{"compound": "ScMgZrPd", "space_group": "P4mm", "method": "r2SCAN", "ε″ (interband, 3 eV)": 11, "ε″ (interband, 5 eV)": 6.2}
{"compound": "OsGe2", "space_group": "C2/m", "method": "r2SCAN", "ε″ (interband, 0.5 eV)": 7.9, "ε″ (interband, 0.75 eV)": 8.4, "ε″ (interband, 1 eV)": 6.6, "ε″ (interband, 1.25 eV)": 5.7, "ε″ (interband, 1.5 eV)": 6.9, "ε″ (interband, 2 eV)": 9.0}
{"compound": "SnIn2Pd9", "space_group": "P4/mmm, #123", "method": "r2SCAN", "ε″ (interband, 0.5 eV)": 43, "ε″ (interband, 0.75 eV)": 23, "ε″ (interband, 1 eV)": 25, "ε″ (interband, 1.25 eV)": 30, "ε″ (interband, 1.5 eV)": 42, "ε″ (interband, 2 eV)": 28}
{"compound": "WNbSi4", "space_group": "C2/m, #12", "method": "r2SCAN", "ε″ (interband, 3 eV)": 18, "ε″ (interband, 5 eV)": 23}
{"compound": "Al3Au2RhZr3", "space_group": "P-62m, #189", "method": "r2SCAN", "ε″ (interband, 3 eV)": 11, "ε″ (interband, 5 eV)": 9.3}
{"compound": "GaCaN", "space_group": "P4/nmm, #129", "method": "r2SCAN", "ε″ (interband, 3 eV)": 4.3, "ε″ (interband, 5 eV)": 7.6}
{"compound": "La4Rh7P6", "space_group": "Im-3m", "method": "r2SCAN", "ε″ (interband, 3 eV)": 13, "ε″ (interband, 5 eV)": 9.6}
{"compound": "CuNiCa2P2", "space_group": "P-6m2, #187", "method": "r2SCAN", "ε″ (interband, 0.5 eV)": 12, "ε″ (interband, 0.75 eV)": 21, "ε″ (interband, 1 eV)": 10, "ε″ (interband, 1.25 eV)": 8.1, "ε″ (interband, 1.5 eV)": 6.5, "ε″ (interband, 2 eV)": 8.5}
{"compound": "AuScY", "space_group": "P-62m, #189", "method": "r2SCAN", "ε″ (interband, 0.5 eV)": 46, "ε″ (interband, 0.75 eV)": 41, "ε″ (interband, 1 eV)": 37, "ε″ (interband, 1.25 eV)": 33, "ε″ (interband, 1.5 eV)": 22, "ε″ (interband, 2 eV)": 13}
{"compound": "Al3Pt4Sc", "space_group": "R-3m, #166", "method": "r2SCAN", "ε″ (interband, 3 eV)": 8.2, "ε″ (interband, 5 eV)": 6.5}
{"compound": "AgPd4", "space_group": "Immm, #71", "method": "r2SCAN", "ε″ (interband, 3 eV)": 9.4, "ε″ (interband, 5 eV)": 5.1}
{"compound": "Pd8Ga2Sb", "space_group": "C2/m", "method": "r2SCAN", "ε″ (interband, 0.5 eV)": 80, "ε″ (interband, 0.75 eV)": 44, "ε″ (interband, 1 eV)": 27, "ε″ (interband, 1.25 eV)": 22, "ε″ (interband, 1.5 eV)": 19, "ε″ (interband, 2 eV)": 15}
{"compound": "Pd6InBi", "space_group": "P4/mmm", "method": "r2SCAN", "ε″ (interband, 0.5 eV)": 41, "ε″ (interband, 0.75 eV)": 41, "ε″ (interband, 1 eV)": 52, "ε″ (interband, 1.25 eV)": 56, "ε″ (interband, 1.5 eV)": 43, "ε″ (interband, 2 eV)": 36}
{"compound": "Ga5ZnMg", "space_group": "P4/mmm, #123", "method": "r2SCAN", "ε″ (interband, 3 eV)": 8.6, "ε″ (interband, 5 eV)": 2.0}
{"compound": "Pd6MgAs2", "space_group": "C2/m, #12", "method": "r2SCAN", "ε″ (interband, 3 eV)": 9.6, "ε″ (interband, 5 eV)": 5.8}
{"compound": "Sn13Y5", "space_group": "Immm, #71", "method": "r2SCAN", "ε″ (interband, 0.5 eV)": 108, "ε″ (interband, 0.75 eV)": 72, "ε″ (interband, 1 eV)": 50, "ε″ (interband, 1.25 eV)": 39, "ε″ (interband, 1.5 eV)": 34, "ε″ (interband, 2 eV)": 23}
{"compound": "Al2YLa2", "space_group": "Immm, #71", "method": "r2SCAN", "ε″ (interband, 0.5 eV)": 54, "ε″ (interband, 0.75 eV)": 44, "ε″ (interband, 1 eV)": 38, "ε″ (interband, 1.25 eV)": 27, "ε″ (interband, 1.5 eV)": 24, "ε″ (interband, 2 eV)": 20}
{"compound": "Ca3Sn", "space_group": "P63/m", "method": "r2SCAN", "ε″ (interband, 3 eV)": 10, "ε″ (interband, 5 eV)": 4.7}
{"compound": "Pt4SrB4", "space_group": "I4/m, #87", "method": "r2SCAN", "ε″ (interband, 3 eV)": 13, "ε″ (interband, 5 eV)": 6.1}
{"compound": "Co2PtTe4", "space_group": "Fd-3m", "method": "r2SCAN", "ε″ (interband, 3 eV)": 15, "ε″ (interband, 5 eV)": 5.5}
{"compound": "YGaBr", "space_group": "P-3m1", "method": "r2SCAN+rVV10", "ε″ (interband, 0.5 eV)": 0.80, "ε″ (interband, 0.75 eV)": 0.41, "ε″ (interband, 1 eV)": 2.0, "ε″ (interband, 1.25 eV)": 9.7, "ε″ (interband, 1.5 eV)": 6.8, "ε″ (interband, 2 eV)": 21}
{"compound": "Ba2Pt2Au", "space_group": "C2/c", "method": "r2SCAN", "ε″ (interband, 0.5 eV)": 21, "ε″ (interband, 0.75 eV)": 23, "ε″ (interband, 1 eV)": 24, "ε″ (interband, 1.25 eV)": 18, "ε″ (interband, 1.5 eV)": 15, "ε″ (interband, 2 eV)": 14}
{"compound": "ZnAuIrMg", "space_group": "Pmmm, #47", "method": "r2SCAN", "ε″ (interband, 0.5 eV)": 56, "ε″ (interband, 0.75 eV)": 32, "ε″ (interband, 1 eV)": 23, "ε″ (interband, 1.25 eV)": 23, "ε″ (interband, 1.5 eV)": 22, "ε″ (interband, 2 eV)": 19}
{"compound": "In2Ni4Mg3", "space_group": "P-3m1, #164", "method": "r2SCAN", "ε″ (interband, 3 eV)": 16, "ε″ (interband, 5 eV)": 7.3}